Calculated properties

the gas-phase dissociative ionization e⁻ + TMDSO → CH3SiHOSiH(CH3)2 + CH3⁺ + 2 e⁻, parent molecule: 1,1,3,3-tetramethyldisiloxane / B2GP-PLYP-D3(BJ)//ωB97X-D3(BJ) (remark: not checked against measurements) / Eth (thermochemical, 0 K): 13.65 eV
the gas-phase dissociative ionization e⁻ + nPrCHO → CH2CHO + C2H5⁺ + 2 e⁻, parent molecule: butanal / B2GP-PLYP-D3(BJ)//ωB97X-D3(BJ) (remark: this method's mean absolute error is over its lab check's limit) / Eth (thermochemical, 0 K): 11.50 eV
gas-phase dissociative electron attachment e⁻ + MeNO2 → NO2⁻ + CH3, parent molecule: nitromethane / B2GP-PLYP-D3(BJ)//ωB97X-D3(BJ) (remark: not checked against measurements) / Eth (thermochemical, 0 K): 0.29 eV
the gas-phase dissociative ionization e⁻ + TaEtCl3 → TaCl3 + C2H5⁺ + 2 e⁻ / PBE0-D3(BJ)//ωB97X-D3(BJ) (remark: not checked against measurements; a ground state's spin is unsure) / Eth (thermochemical, 0 K): 10.89 eV
gas-phase electron-impact dissociative ionization Mo(CO)(NH3) + e⁻ → NH3⁺ + Mo(CO) + 2e⁻ / B2GP-PLYP-D3(BJ)//ωB97X-D3(BJ) (remark: not checked against measurements) / Eth (thermochemical, 0 K): 11.21 eV
gas-phase dissociative ionization e⁻ + ZnEtPh → ZnPh + C2H5⁺ + 2 e⁻ / r²SCAN-D4//ωB97X-D3(BJ) (remark: not checked against measurements) / Eth (thermochemical, 0 K): 10.92 eV
the gas-phase dissociative ionization e⁻ + Ru(EtCp)Et → Ru(EtCp) + C2H5⁺ + 2 e⁻ / r²SCAN-D4//ωB97X-D3(BJ) (remark: not checked against measurements) / Eth (thermochemical, 0 K): 11.40 eV
the gas-phase dissociative ionization e⁻ + CHBrI2 → CBrI2 + H⁺ + 2 e⁻ / r²SCAN-D4//ωB97X-D3(BJ) / Eth (thermochemical, 0 K): 17.26 eV
gas-phase dissociative ionization e⁻ + SiMe2(NEt2) → SiMe2 + NEt2⁺ (rearranged) + 2 e⁻ / PBE0-D3(BJ)//ωB97X-D3(BJ) (remark: not checked against measurements) / Eth (thermochemical, 0 K): 8.09 eV
gas-phase dissociative electron capture by Ge(OAc)2 to give OAc and the rearranged Ge(OAc)⁻ anion / ωB97M-V//ωB97X-D3(BJ) (remark: not checked against measurements) / Eth (thermochemical, 0 K): 3.58 eV
the gas-phase dissociative ionization e⁻ + WO2I → WO2 + I⁺ + 2 e⁻ / PBE0-D3(BJ)//ωB97X-D3(BJ) (remark: not checked against measurements; includes a large, rough spin-orbit shift) / Eth (thermochemical, 0 K): 13.89 eV
gas-phase dissociative ionization e⁻ + BMe2(NH3) → BMe2⁺ + NH3 + 2 e⁻ / PBE0-D3(BJ)//ωB97X-D3(BJ) (remark: not checked against measurements) / Eth (thermochemical, 0 K): 6.97 eV
gas-phase dissociative electron attachment e⁻ + InCl2(OtBu) → InCl(OtBu)⁻ + Cl / r²SCAN-D4//ωB97X-D3(BJ) (remark: not checked against measurements) / Eth (thermochemical, 0 K): 0.82 eV
reaction SnF(OH)2(g) + e⁻ → Sn(OH)2⁺(g) + F(g) + 2e⁻ / r²SCAN-D4//ωB97X-D3(BJ) (remark: not checked against measurements) / Eth (thermochemical, 0 K): 12.34 eV
gas-phase dissociative ionization e⁻ + InH3(NCMe) → InH3 + MeCN⁺ + 2 e⁻, NCMe: acetonitrile / PBE0-D3(BJ)//ωB97X-D3(BJ) (remark: not checked against measurements) / Eth (thermochemical, 0 K): 12.32 eV
gas-phase ion-pair formation e⁻ + cyclopentanone → C5H7O⁺ (SMILES O=C1[CH]CCC1) (rearranged) + H⁻ + e⁻ / ωB97M-V//ωB97X-D3(BJ) (remark: not checked against measurements) / Eth (thermochemical, 0 K): 10.58 eV
gas-phase dissociative electron attachment e⁻ + BMe3(OH2) → BMe2(OH2)⁻ (as loosely held pieces) + CH3 / PBE0-D3(BJ)//ωB97X-D3(BJ) (remark: not checked against measurements) / Eth (thermochemical, 0 K): 3.74 eV
gas-phase dissociative electron attachment e⁻ + Mo(cod)(CO) → Mo(CO)⁻ + cod, cod: 1,5-cyclooctadiene / B2GP-PLYP-D3(BJ)//ωB97X-D3(BJ) (remark: not checked against measurements; a ground state's spin is unsure) / Eth (thermochemical, 0 K): 2.62 eV
gas-phase dissociative ionization e⁻ + InMe(NEt2) → In(NEt2) + CH3⁺ + 2 e⁻ / ωB97M-V//ωB97X-D3(BJ) (remark: not checked against measurements) / Eth (thermochemical, 0 K): 10.52 eV
reaction SeOBr(g) + e⁻ → SeO⁻(g) + Br(g) / CCSD(T)//ωB97X-D3(BJ) (remark: not checked against measurements) / Eth (thermochemical, 0 K): 0.32 eV
O2CH⁻ + HfCl3 fragmentation channel in DEA to gaseous HfCl3(O2CH) / r²SCAN-D4//ωB97X-D3(BJ) (remark: not checked against measurements) / Eth (thermochemical, 0 K): 2.12 eV
gas-phase dissociative ionization e⁻ + AlMe(OH)2 → Al(OH)2 + CH3⁺ + 2 e⁻ / r²SCAN-D4//ωB97X-D3(BJ) (remark: not checked against measurements) / Eth (thermochemical, 0 K): 13.45 eV
gas-phase ion-pair formation e⁻ + BMe2(NEt2) → BMe(NEt2)⁺ + CH3⁻ + e⁻ / ωB97M-V//ωB97X-D3(BJ) (remark: not checked against measurements) / Eth (thermochemical, 0 K): 9.66 eV
gas-phase dissociative electron attachment e⁻ + Sn(O)Me2 → Sn(O)Me⁻ + CH3 / CCSD(T)//ωB97X-D3(BJ) (remark: not checked against measurements) / Eth (thermochemical, 0 K): 0.03 eV